Simulation summary

Pt4Ni3PdSi4 (I-42m) | WC (remark: doubtful: it includes the strain energy of another functional's geometry) | mixing enthalpy with respect to P4/nmm PtNiSi and P4/nmm PtPdSi: 13.72 meV atom⁻¹